{"compound": "amorphous In-Ga oxide (In:Ga = 1:1)", "system": "In atom (neighbours O at 2.04, 2.12, 2.22 and 2.24 Å; H at 1.81 Å; nearest metal In at 3.24 Å; 1.81 Å from the defect) at interstitial H (charge -1; as H on metal; nearest metals In at 1.8 Å, In at 2.2 Å, In at 2.5 Å, Ga at 3.0 Å and Ga at 3.2 Å)", "method": "DFT (r2SCAN)", "remark": "not checked against measurements; a learned potential made the glass; usually not the lowest form at this charge; without the cell's charged background, about 0.2 eV higher per unit of positive charge; with the core hole its sign may differ", "initial-state contribution to the In 1s binding energy shift from the average over In atoms in the defect-free film [eV]": -0.16, "ΔE_B(In 1s, initial state) with respect to the same site in the defect-free cell [eV]": -0.31}
{"compound": "Sr/Ti co-doped zinc-blende GaN (25% Sr and 25% Ti, as fractions of cation sites)", "system": "no applied stress, one SQS realization with cell contents Ga24Sr12Ti12N48", "method": "DFT-PBEsol", "remark": "not checked against measurements", "energy relative to the wurtzite-type (B4) structure [meV per formula unit]": 124.9}
{"compound": "(100)-oriented orthorhombic Hf0.5Zr0.5O2 on amorphous SiO2", "system": "O atom (bonded to 2 Hf at 2.00 to 2.26 Å and 2 Zr at 2.22 to 2.28 Å; 3.2 Å from the defect's centre; 2.4 Å into the orthorhombic Hf0.5Zr0.5O2 from the interface) at an O vacancy with added F (charge +1; 0.4 Å into the orthorhombic Hf0.5Zr0.5O2 from the interface) in a stack", "method": "hybrid DFT (HSE06)", "remark": "one small model of the interface; the alloy is an ordered stand-in", "ground-state O partial charge from intrinsic atomic orbitals [e]": -0.80}
{"compound": "N2O* → NO* + N* on Ir(111) precovered with 7.8 Cl/nm²", "system": "in-plane cell area 1.03 nm²", "method": "rev-vdW-DF2", "remark": "the search may have missed a lower arrangement of the layer; an earlier saddle may be higher", "r‡(N–N), breaking bond [angstrom]": 1.96, "magnitude of the TS imaginary frequency with the slab atoms held fixed [1/cm]": 29, "total net Bader charge of the adsorbed species in the TS geometry [e]": -0.49, "ΔZPE‡ (forward) [eV]": -0.04}
{"compound": "gallium nitride (GaN)", "system": "silicon substitutional on gallium, q = +1", "method": "PBEsol (partly with r²SCAN force constants) + T-matrix", "remark": "not checked against measurements; the defect's scattering is probably a little low; a charged defect's resonance can depend on the cell's size", "first (lowest) phonon-scattering resonance frequency, from phase shifts, whether sharp or broad [THz]": 7.2}
{"compound": "cubic Y2O3", "space_group": "Ia-3", "system": "N on O's site next to a vacancy of O, charge -1, C1 symmetry", "method": "PBEsol at r²SCAN's lattice", "average distance between the defect N atom and 3 neighboring Y atoms [angstrom]": 2.226}
{"compound": "splitting of surface-bound SiH2I2 into surface-bound SiH2I and I on the Ni/Si-terminated (111) face of NiSi already carrying 2.6 PF3 adsorbates per square nanometer", "system": "in-plane cell area 1.16 nm²", "method": "harmonic transition-state theory on optB88-vdW//rev-vdW-DF2", "remark": "the same calculation in rev-vdW-DF2 missed its lab check on clean surfaces' barriers; the layer rearranges into a higher form than its reference, and a lower one may exist; any barrier to entering the layer is left out", "log10 of the reactive sticking probability at 300 °C, assuming no blocking by the layer": -3.5}
{"compound": "cassiterite (SnO2)", "system": "zinc substitutional on tin paired with an aluminum substitutional on tin, lowest-energy configuration for each charge state", "method": "DD-r²SCAN", "remark": "the supercell may bias an open shell's anisotropy; not checked against measurements", "biaxial strain coefficient of the formation energy ((001) plane, tensile strain positive) in charge state -2, Fermi energy at the valence-band maximum [meV/%]": 17, "rate of change of formation energy with axial tensile strain, stress applied along [100] only, charge -2, electron chemical potential at the valence band maximum [meV/%]": 3}
{"compound": "C dangling bond (backed by three Si, a C adatom over a second-layer C) with N in place of the C near the interface of SiO2 on the polar faces of 4H-SiC", "system": "0.4 Å into the amorphous SiO2 from interface 1, the Si face (0001) of 4H-SiC against SiO2", "method": "hybrid DFT (HSE06)", "remark": "one site in one model; a metastable level; includes a wider rearrangement of the stack; the carrier is trapped on other atoms nearby; this method missed its lab check", "thermodynamic transition level ε(0/-1) relative to the 4H-SiC valence band maximum [eV]": 2.08}
{"compound": "tantalum nitride (TaN)", "space_group": "P-62m, no. 189", "system": "cleavage on the (0001) plane, ε modification, separation through one atomic layer whose atoms go partly to each side, leaving N outermost on one surface and both Ta and N on the other", "method": "PBEsol on rescaled r²SCAN geometries", "remark": "not checked against measurements; may be of another magnetic state; this cut was chosen for its relaxed work, and a flat one may break fewer bonds", "ideal work of separation W_sep to create two unrelaxed surfaces [J/m2]": 8.32, "σ_max of the rigid traction–separation curve (estimated at the r²SCAN peak position) [GPa]": 64.7}
{"compound": "pristine NiAl(110)", "system": "recoil ejection of Ni from the surface, out-of-plane outward kick to Ni, surface bonds 4 Ni-Ni and 6 Ni-Al, 0.17 Å below the highest atom, 0.92 nm² cell, T 0 K", "method": "r²SCAN molecular dynamics", "remark": "not checked against measurements; from the kinematics of one elastic head-on hit from behind, so not a sputtering threshold", "minimum He ion energy needed to transfer the threshold recoil energy [eV]": 25.4, "minimum Ne ion energy needed to transfer the threshold recoil energy [eV]": 7.96, "minimum Ar ion energy needed to transfer the threshold recoil energy [eV]": 6.29, "minimum Kr ion energy needed to transfer the threshold recoil energy [eV]": 6.26, "minimum Xe ion energy needed to transfer the threshold recoil energy [eV]": 7.10, "electron energy E_e required to produce the threshold recoil in a head-on elastic collision [keV]": 142}
{"compound": "amorphous InZnO_x (In/Zn = 1/3)", "system": "In atom (neighbours O at 2.08, 2.13, 2.18 and 2.29 Å; H at 1.81 Å; nearest metal In at 3.09 Å; 1.81 Å from the defect) at an O vacancy holding one H (charge +1; as H on metal; the missing O was bonded to 3 In and 1 Zn; nearest metals In at 2.0 Å, In at 2.3 Å, Zn at 2.6 Å, In at 2.7 Å and In at 3.6 Å)", "method": "DFT (r2SCAN)", "remark": "not checked against measurements; a learned potential made the glass; without the cell's charged background, about 0.2 eV higher per unit of positive charge; with the core hole its sign may differ", "initial-state contribution to the In 1s binding energy shift from the average over In atoms in the defect-free film [eV]": 0.37, "ΔE_B(In 1s, initial state) with respect to the same site in the defect-free cell [eV]": 0.39}
{"compound": "β-Si3N4(0001) with 6.0 NH2 and 6.0 NH per nm²", "system": "reaction N-H* + SiMe4 → N-SiMe3* + CH4 (first ligand exchange), 1.50 nm² cell", "method": "r²SCAN+rVV10", "remark": "charges from the smooth valence density", "transition-state Bader charge of the reacting nitrogen atom [e]": -1.88, "transition-state Bader charge of the reacting hydrogen atom [e]": 0.46, "transition-state Bader charge of the reacting silicon atom [e]": 2.80, "transition-state Bader charge of the reacting carbon atom [e]": -0.41}
{"compound": "(111) face of bare nickel", "system": "ordered monolayer of the phosphonic acid C8H19O3P (R-PO(OH)2 → RPO3H* + ½ H2, R = octyl), molecules packed at 3.21 per nm², 1 to a cell", "method": "rev-vdW-DF2", "remark": "not checked against measurements; uncertain by about 0.2 μB", "spin moment change Δm_s of the FM slab on coating [μB per molecule]": 0.1}
{"compound": "the aqueous oxidation of the Ga-As bond of Ga(OH)2(H2O)-AsH2 (a cluster model of GaAs) by H2O2 with H3O⁺", "system": "3 further explicit waters, etchant at 1 mol/L, its parts already together, multistep oxidation", "method": "r²SCAN-D4/SMD//B3LYP-D4", "remark": "this method missed its lab check; the metal has fewer neighbors than in many solids, so may react far more easily than its film; the metal may hold too few waters; ωB97M-V's barriers on metals are below measured ones", "log10 k (Eyring, per bond, k in s⁻¹, 25 °C, 1 M preassociated etchant)": 2.6}
{"compound": "homogeneous gas reaction in which IrCl3 oxidatively adds Si2H6 to afford Ir(SiH3)2Cl3", "method": "transition-state theory with Eckart tunneling on ωB97M-V//ωB97X-D3(BJ)", "remark": "this method missed its lab check on rates; in ωB97M-V at 300 °C it's limited by collisions, so only an upper bound; needs a change of spin, so may be far slower; overstated, as the saddle lies below the reactants; may be far slower at low pressure; strong spin-orbit coupling is left out", "log10 k_HPL (triplet pathway, T = 100 °C, k in cm³/molecule/s)": -9.5, "log10 k_HPL (triplet pathway, T = 200 °C, k in cm³/molecule/s)": -9.5, "log10 k_HPL (triplet pathway, T = 300 °C, k in cm³/molecule/s)": -9.4, "log10 k_HPL (triplet pathway, T = 400 °C, k in cm³/molecule/s)": -9.4}
{"compound": "aqueous conversion of [Ba(C6H6O7)(H2O)8] (distorted bicapped square antiprismatic, singlet, ligand bound by 1 alcohol OH and 1 carboxyl O, protonated at carboxyl O and coordinated alcohol O) to [Ba(C6H6O7)(H2O)7] (capped square antiprismatic, singlet, ligand bound by 2 carboxyl O, protonated at alcohol O and carboxyl O)", "system": "balanced by liquid water; ligand, in any protonation state: citrate", "method": "ωB97M-V/SMD//B3LYP-D4 with no outer waters", "remark": "not checked against measurements", "standard Gibbs free energy change at 25 °C [kJ/mol]": -19.9}
{"compound": "insertion Si(CH3)4(g) + SiCl2(g) → CH3Si(CH3)2SiCl2CH3(g)", "method": "ωB97X-D3(BJ)", "distance between the Si and C atoms of the reacting bond in the first reactant [angstrom]": 1.88, "MBO of the reacting Si–C bond in reactant 1": 1.12, "Hirshfeld partial charge on the Si atom of the first reactant [e]": 0.39}
{"compound": "(110) face of bare tantalum", "system": "ordered monolayer of the phosphonic acid C6H7O3P (R-PO(OH)2 → RPO3* + H2, R = phenyl), molecules packed at 4.35 per nm², 2 to a cell", "method": "rev-vdW-DF2", "average number of bonds formed with the substrate [per molecule]": 3, "mean bond length between adsorbate O and surface Ta [angstrom]": 2.06}
{"compound": "a shorted capacitor of tetragonal (P4mm) PbZr0.5Ti0.5O3 (001) between Pd(001) electrodes", "system": "16 cation planes thick, ending in (Zr,Ti)O2 below and PbO above, ordered alloy, fcc Pd strained to fit the film, single domain, polarized toward the top interface", "method": "TASK on r²SCAN+rVV10 geometries", "remark": "the same calculation in HSE06 missed its lab check; sensitive to the k-mesh; sensitive to spin", "electron Schottky barrier height with polarization pointing away from the interface [eV]": 2.17, "conduction-band offset from the electrode Fermi level (P toward the interface) [eV]": 2.35, "hole barrier Φ_h at the interface with negative bound polarization charge [eV]": 1.24, "hole Schottky barrier height with polarization pointing toward the interface [eV]": 1.05}
{"compound": "H-terminated Si(001)-(2×1) under +3.0% biaxial strain", "system": "neutral Bi atom on Si's site, A = 2.51 nm² per surface cell", "method": "r²SCAN+rVV10", "average bond length between a Bi atom in the sixth atomic layer and its host neighbors [angstrom]": 2.65, "mean Bi–host bond length at a layer-9 site [angstrom]": 2.65, "mean host–Bi bond length for substitutional Bi in the top atomic layer, minus that site's H [angstrom]": 2.73}
{"compound": "monoclinic HfO2", "space_group": "P21/c, no. 14", "system": "oxygen-site vacancy paired with a magnesium substitutional on hafnium, on O bonded to 4 Hf at 2.20 Å on average, magnetization 1 μB per cell at charge -1 and 0 μB per cell at charge -2, not the lowest-energy form at charge -1", "method": "DFT (r2SCAN)", "generalized coordinate change ΔQ, charge states -1/-2 [amu^½ Å]": 2.81, "largest shift in atomic position between the relaxed -1 and -2 charge states [angstrom]": 0.11}
{"compound": "AA-stacked bilayer 1T-MgI2", "system": "site order: bottom to top, uppercase = anion", "method": "HSE06 on r²SCAN+rVV10 geometries", "remark": "not checked against measurements", "Γ-point valence band edge referenced to the upper vacuum level [eV]": -7.035, "fraction of the VBM state localized on layer 1 from the bottom [%]": 50, "fraction of the VBM state localized on layer 2 from the bottom [%]": 50, "CBM energy at the M point referenced to the top-surface vacuum level [eV]": -2.490, "fraction of the CBM probability density in layer 1 from the bottom [%]": 50, "fraction of the CBM probability density in layer 2 from the bottom [%]": 50}
{"compound": "gaseous InF(OH)2", "system": "name: fluorodihydroxoindium", "method": "binary-encounter-Bethe (BEB) theory on G0W0 levels//ωB97X-D3(BJ)", "remark": "this method missed its lab check", "maximum total electron-impact ionization cross section [Å²]": 9.28}
{"compound": "wurtzite CdS (P63mc) with In on 2.78% of the Cd sites (5.5×10²⁰ cm⁻³)", "system": "periodic array of neutral dopants, at the undoped r2SCAN+rVV10 lattice, no spin-orbit coupling", "method": "TASK on r²SCAN geometries", "remark": "not checked against measurements", "unfolded spectral weight at the Fermi level [%]": 59, "relative In weight in the band's Fermi-surface states [%]": 21, "projection of the pristine host band onto the atom the dopant replaces, at the Fermi surface [%]": 1.5}
{"compound": "amorphous Ga-Zn oxide (Ga:Zn = 5:1)", "system": "Ga atom (bonded to 4 O; 2.39 Å from the defect) at interstitial H (charge +1; as a hydroxyl; nearest metals Ga at 2.4 Å, Zn at 2.6 Å, Ga at 2.6 Å, Zn at 3.1 Å and Ga at 3.1 Å)", "method": "DFT (r2SCAN)", "remark": "such values missed their lab check; a learned potential made the glass; includes a lasting rearrangement of the glass", "C_Q(⁷¹Ga) [MHz]": 27.7, "quadrupolar asymmetry parameter η_Q": 0.31}
{"compound": "reaction CN* → C* + N* on Ru/Si-terminated CsCl-type RuSi(110) precovered with 14.4 Si per nm²", "system": "in-plane cell area 0.97 nm²", "method": "harmonic transition-state theory on rev-vdW-DF2", "remark": "this method missed its lab check on clean surfaces' barriers; the surface itself rearranges; an adsorbed state may be short-lived; only an estimate, as no saddle converged", "log10 of the forward rate constant in s⁻¹ at 200 °C": -3.5, "log10 of the forward rate constant in s⁻¹ at 300 °C": -0.9, "log10 of the forward rate constant in s⁻¹ at 400 °C": 0.9}
{"compound": "tantalum nitride (Ta5N6)", "space_group": "P63/mcm, no. 193", "system": "diffusion of interstitial calcium", "method": "PBEsol on r²SCAN geometries", "remark": "not checked against measurements; a lower path may be missing; may be a little too low, as the path may rely on the cell's periodic images", "energy barrier for migration parallel to [001] [eV]": 8.15, "solution energy at the highest saddle point, relative to bulk Ca [eV]": 8.03}
{"compound": "outward migration of nitrogen at the Mo(321) stepped surface", "system": "5.4 at./nm² of adsorbed N (3 per simulation cell), weakest-bound atom migrating from the deeper (2.15–4.3 Å) to the shallower (≤ 2.15 Å) subsurface region, most stable site in each, others as surface spectators", "method": "BEEF-vdW + harmonic transition-state theory on rescaled rev-vdW-DF2 geometries and vibrations", "remark": "not checked against measurements; a whole plane shifted sideways, so it may depend on the slab's size", "log10 of the rate coefficient in 1/s at 200 °C": 1.5, "log10 of the rate coefficient in 1/s at 300 °C": 3.5, "log10 of the rate coefficient in 1/s at 400 °C": 4.9}
{"compound": "monoclinic Ga2O3", "system": "interstitial hydrogen atom paired with a calcium substitutional on gallium, charge +1, spin 1/2, on the Ga site with 6 O at a mean 2.00 Å, about C1 symmetry, nucleus: Ca with 6 O at 2.14 to 2.31 Å, part of the defect, 2.31 Å from the atom with the most spin", "method": "hybrid DFT (HSE06)", "⁴³Ca quadrupolar coupling constant C_Q [MHz]": 4.24, "electric field gradient asymmetry parameter": 0.59, "N↑ − N↓ in the atom's Voronoi cell [electrons]": -0.001, "site-projected net spin of s character (PAW sphere) [electrons]": -0.001, "d-orbital spin population in the atom's PAW sphere [electrons]": -0.001}
{"compound": "(111) face of bare aluminum", "system": "ordered monolayer of the phosphonic acid C6H7O3P (R-PO(OH)2 → RPO3H* + ½ H2, R = phenyl), molecules packed at 4.15 per nm², 2 to a cell", "method": "optB88-vdW on rev-vdW-DF2 geometries", "remark": "not checked against measurements; noisy by about 0.05 eV", "work function Φ of the uncoated substrate [eV]": 4.21}
{"compound": "the gas-phase silylation VOCl3 + SiH2Cl2 → VO(SiHCl2)Cl2 + HCl", "method": "PBE0-D3(BJ)//ωB97X-D3(BJ)", "remark": "not checked against measurements; a species has a lower, rearranged form", "enthalpy change from reactants to products at 298 K [kJ/mol]": 99.0}